Computed values

AuPd$_2$Pt (P4/mmm, no. 123), +1% biaxial strain in the (001) plane / GGA-PBEsol / volume 15.3 Å³/atom
CdMg$_2$O$_6$Sn$_3$ (Cm, no. 8) / MACE-MPA-0+D3(BJ) (machine-learned potential) / volume 17.5 Å³/atom
TiTa2S2Se4 (P3m1) / vdW-DF3-opt1 / density of states within about 0.2 eV of the Fermi level 0.757 states/eV per atom
Br$_4$I$_2$Sn$_3$ (P$\bar{3}$m1, no. 164), +2% biaxial strain in the (0001) plane, other dimensions held / rev-vdW-DF2 (remark: doubtful) / hole mass (harmonic mean over directions) 1.161 m_e
Ca$_2$Ir$_4$Sn$_3$Zn (P$\bar{4}$m2, no. 115) / PET-OMAD-S (machine-learned potential) / bulk modulus 115 GPa
CaF$_6$Re (R$\bar{3}$, no. 148), -2.4% uniaxial strain along [0001] / HSE / extinction coefficient at 589 nm 0.000
AgB$_2$LiS$_4$ (I$\bar{4}$, no. 82), +2.25% shear strain between [110] and [001] / GGA-PBEsol / energy relative to the unstrained cell 1.129 meV/atom / shear stress 1.071 GPa
CCo$_2$MgRu (P4/mmm, no. 123), +1.5% biaxial strain in the (001) plane / GGA-PBEsol / energy relative to the unstrained cell 6.571 meV/atom / mean in-plane stress, positive in tension 6.332 GPa
InMgO$_6$ScSi (R3, no. 146) / GGA-PBEsol / energy of formation -2.70 eV/atom
CMgZn (P4$_2$/mmc, no. 131) / r²SCAN / onset of strong absorption (10 per μm) 2.000 eV / reflectance at 589 nm 33.48 % / refractive index at 589 nm 3.651 / extinction coefficient at 589 nm 0.565 / refractive index at 193 nm 2.142 / extinction coefficient at 193 nm 2.265
Ta3V2CN4 (P3m1) / r²SCAN / density of states within about 0.2 eV of the Fermi level 0.336 states/eV per atom / shear modulus (Hill average) 229.6 GPa / Young's modulus (Hill average) 560.6 GPa / elastic constant C11 624.6 GPa / elastic constant C12 193.0 GPa / elastic constant C13 134.2 GPa
C$_5$H$_8$N$_4$O$_4$ (Cc, no. 9), at 4 GPa / DSH / theoretical band gap 6.82 eV